Computed values

Q: What does LAK on r²SCAN geometries give for an In atom (bonded to 5 O; to 6 O without the defect; 3.56 Å from the defect) at an O vacancy (charge +2; the missing O was bonded to 2 In and 1 Ga; nearest metals In at 2.0 Å, In at 2.1 Å, Ga at 2.4 Å, In at 2.9 Å and Ga at 3.4 Å) in amorphous indium gallium oxide with an atomic In:Ga ratio of 2:1 (remark: such values missed their lab check, which had only other elements; a learned potential made the glass; includes a lasting rearrangement of the glass)?
A: The quadrupole coupling C_Q of ¹¹⁵In is 275 MHz.

Q: What does LAK on r²SCAN geometries give for an In atom (bonded to 5 O at 2.05 to 2.22 Å) in amorphous In-Ga-Zn oxide (In:Ga:Zn = 3:2:1) (defect-free, quenched sample 4) (remark: such values missed their lab check, which had only other elements; a learned potential made the glass)?
A: The quadrupole coupling C_Q of ¹¹⁵In is 233 MHz.

Task: estimate the r²SCAN with semicore states result for an In atom (bonded to 6 O at 2.09 to 2.23 Å) in amorphous In-Ga oxide (In:Ga = 3:1) (defect-free, quenched sample 5) (remark: such values missed their lab check, which had only other elements; a learned potential made the glass).
Answer: quadrupole coupling C_Q of ¹¹⁵In 174 MHz

Task: estimate the LAK on r²SCAN geometries result for an In atom (bonded to 6 O; 2.32 Å from the defect) at an O vacancy holding one H (charge +1; as H on metal; the missing O was bonded to 3 In; nearest metals In at 2.0 Å, In at 2.1 Å, In at 2.3 Å, Zn at 2.8 Å and Ga at 3.3 Å) in amorphous In-Ga-Zn oxide (In:Ga:Zn = 3:1:1) (remark: such values missed their lab check, which had only other elements; a learned potential made the glass; includes a lasting rearrangement of the glass).
Answer: quadrupole coupling C_Q of ¹¹⁵In -205 MHz

Q: What does HSE06 on r²SCAN geometries give for an In atom (neighbours O at 2.06, 2.18, 2.20, 2.20 and 2.55 Å; H at 1.87 Å; nearest metal In at 3.14 Å; 1.87 Å from the defect) at an O vacancy holding two H (charge 0; as two H on metals; the missing O was bonded to 4 In; nearest metals In at 2.1 Å, In at 2.2 Å, In at 2.3 Å, In at 2.4 Å and Ga at 3.2 Å) in amorphous In-Ga-Zn-O (In:Ga:Zn = 4:1:1) (remark: such values missed their lab check, which had only other elements; a learned potential made the glass)?
A: The quadrupole coupling C_Q of ¹¹⁵In is 248 MHz and the field-gradient asymmetry η is 0.44.

Task: estimate the LAK on r²SCAN geometries result for an In atom (bonded to 6 O; 3.77 Å from the defect) at an O vacancy (charge 0; the missing O was bonded to 1 In and 2 Zn; nearest metals In at 1.3 Å, Zn at 1.7 Å, Zn at 2.7 Å, Zn at 2.8 Å and Zn at 3.2 Å) in amorphous In-Ga-Zn oxide (In:Ga:Zn = 5:1:6) (remark: such values missed their lab check, which had only other elements; a learned potential made the glass; includes a lasting rearrangement of the glass).
Answer: quadrupole coupling C_Q of ¹¹⁵In 123 MHz

Q: What does HSE06 on r²SCAN geometries give for an In atom (bonded to 5 O; 3.83 Å from the defect) at an O vacancy holding one H (charge +1; as H on metal; the missing O was bonded to 4 In; nearest metals In at 2.0 Å, In at 2.3 Å, In at 2.5 Å, In at 2.9 Å and Zn at 3.4 Å) in amorphous indium zinc oxide with an atomic In:Zn ratio of 5:1 (remark: such values missed their lab check, which had only other elements; a learned potential made the glass)?
A: The quadrupole coupling C_Q of ¹¹⁵In is -294 MHz.

Q: What does LAK on r²SCAN geometries give for an In atom (bonded to 5 O at 2.10 to 2.30 Å) in amorphous indium gallium oxide with an atomic In:Ga ratio of 1:1 (defect-free, quenched sample 5) (remark: such values missed their lab check, which had only other elements; a learned potential made the glass)?
A: The quadrupole coupling C_Q of ¹¹⁵In is 150 MHz.

Task: estimate the r²SCAN result for an In atom (bonded to 6 O; 3.05 Å from the defect) at interstitial H (charge -1; as H on metal; nearest metals In at 2.0 Å, In at 2.1 Å, In at 2.8 Å, In at 3.0 Å and Zn at 3.0 Å) in amorphous indium zinc oxide with an atomic In:Zn ratio of 2:1 (remark: such values missed their lab check, which had only other elements; a learned potential made the glass; usually not the lowest form at this charge; includes a lasting rearrangement of the glass).
Answer: quadrupole coupling C_Q of ¹¹⁵In 99 MHz and field-gradient asymmetry η 0.09

Task: estimate the HSE06 on r²SCAN geometries result for an In atom (bonded to 5 O; 3.62 Å from the defect) at interstitial H (charge +1; as a hydroxyl; nearest metals In at 2.5 Å, In at 2.6 Å, In at 2.6 Å, In at 3.0 Å and In at 3.4 Å) in amorphous In$_2$O$_3$ (a-In$_2$O$_3$) (remark: such values missed their lab check, which had only other elements; a learned potential made the glass).
Answer: quadrupole coupling C_Q of ¹¹⁵In 259 MHz

Q: What does LAK on r²SCAN geometries give for an In atom (bonded to 6 O; 3.38 Å from the defect) at an O vacancy with two H 2.2 and 4.7 Å away (charge +2; as one H on metal and a hydroxyl; the missing O was bonded to 2 In, 1 Ga and 1 Zn; the metals nearest to the vacant site are Zn at 2.0 Å, Ga at 2.1 Å, In at 2.5 Å, In at 2.9 Å and Ga at 3.2 Å) in amorphous In-Ga-Zn-O (In:Ga:Zn = 1:2:1) (remark: such values missed their lab check, which had only other elements; a learned potential made the glass; the sign means little, as η is near 1)?
A: The quadrupole coupling C_Q of ¹¹⁵In is -153 MHz.

Task: estimate the LAK on r²SCAN geometries result for an In atom (bonded to 5 O at 2.10 to 2.30 Å) in amorphous indium zinc oxide with an atomic In:Zn ratio of 1:1 (defect-free, quenched sample 7) (remark: such values missed their lab check, which had only other elements; a learned potential made the glass; the sign means little, as η is near 1).
Answer: quadrupole coupling C_Q of ¹¹⁵In 173 MHz